First-principles data

Task: estimate the GGA-PBEsol result for Ba2LaTaO6 in C2/m, monoclinic (+1% biaxial strain parallel to (001)).
Answer: lattice constant a 10.58 Å, lattice constant b 6.121 Å, lattice constant c 6.131 Å, density 7.109 g/cm³, mean distance to the nearest neighbour 2.175 Å and shortest distance from O to its first shell of neighbours 2.006 Å

Task: estimate the HSE03 result for a sheet of WSe2 (+1% biaxial strain in its plane).
Answer: calculated band gap 1.70 eV

Q: What does PET-MAD-S 1.6 (machine-learned potential) give for ZrVSi2 in P2_1/m, monoclinic?
A: The energy of formation is -0.62 eV/atom.

Task: estimate the GGA-PBE result for tetragonal scheelite BiVO4.
Answer: energy of formation -1.98 eV/atom

Q: What does PET-OMat-S (machine-learned potential) give for GaBNAs in R3m, rhombohedral?
A: The lowest optical phonon at the zone centre (negative if imaginary) is 125.0 cm⁻¹.

Q: What does PET-OMAD-S+D3(BJ) (machine-learned potential) give for YSeH in P-6m2 (+1.2% uniaxial strain along [11-20]) (remark: without LO-TO splitting)?
A: The top optical phonon is 1137 cm-1.

Task: estimate the PET-OMat-S (machine-learned potential) result for L12 Ni3Pt in Pm-3m, cubic.
Answer: shear modulus (Hill average) 89.00 GPa, Young's modulus (Hill average) 233.5 GPa, elastic constant C11 284.3 GPa, elastic constant C12 168.1 GPa, elastic constant C44 118.5 GPa and Poisson's ratio (Hill average) 0.312

Q: What does PBE+U give for Na3Co3TeO8 in C2/m, monoclinic?
A: The net moment is 0.13 μB/atom.